DFT results

Task: estimate the r2SCAN result for GaAuSe$_2$ in P$\bar{4}$m2.
Answer: E$_f$ -0.35 eV/atom

Task: estimate the PBEsol result for Zn$_2$Cd$_2$Se$_3$Te in C2.
Answer: E$_f$ -0.54 eV/atom

Task: estimate the MS-PBEl result for NiO in I4/mmm (spins up-up-down).
Answer: magnetic moment per atom 0.33 μB per atom

Q: What does evGW0@r²SCAN give for Sc2In2N3F3 in C2?
A: The calculated bandgap is 3.09 eV.

Task: estimate the r2SCAN result for Hg$_6$Mg$_2$Sr in Immm.
Answer: crystal density 9.916 g/cm^3, mean distance to the closest neighbouring atom 2.928 Å, a 3.873 Å, b 8.317 Å, cell length c 13.93 Å and average Hg-site bond length (first coordination sphere) 3.023 Å

Task: estimate the SevenNet-l3i5 (machine-learned potential) result for Al$_3$GaMg$_2$O$_8$ in R3m (+1.2% biaxial strain in the (10-10) plane).
Answer: volume per atom 10.1 A^3/atom

Task: estimate the PBEsol result for VAu7 in I4/mmm (on the lattice of VPd7).
Answer: magnetic moment per atom 0.28 μB per atom

Q: What does PBEsol give for SnZrSr$_2$O$_6$ in C2/m?
A: The volume per atom is 13.5 A^3/atom.

Task: estimate the LDA result for He in Fm$\bar{3}$m (at 4 GPa).
Answer: Hill-averaged shear modulus G$_H$ 10.82 GPa, VRH Young's modulus 28.23 GPa, C$_{11}$ 31.73 GPa, C$_{12}$ 20.28 GPa and C$_{44}$ 16.54 GPa

Task: estimate the PET-MAD-S 1.6 (machine-learned potential) result for Y3O4At in P4/mmm.
Answer: bulk modulus K 70 GPa

Task: estimate the SevenNet-l3i5 (machine-learned potential) result for Al$_4$CuCoTi$_2$ in R$\bar{3}$m.
Answer: lowest zone-center optical phonon frequency (negative if imaginary) 72.49 cm⁻¹

Q: What does SevenNet-l3i5 (machine-learned potential) give for MgGaInO$_4$ in R3m?
A: The Hill-averaged shear modulus G$_H$ is 55.86 GPa, the VRH Young's modulus is 148.3 GPa, the C$_{11}$ is 215.8 GPa, the C$_{12}$ is 115.0 GPa, the C$_{13}$ is 102.1 GPa and the C$_{33}$ is 218.7 GPa.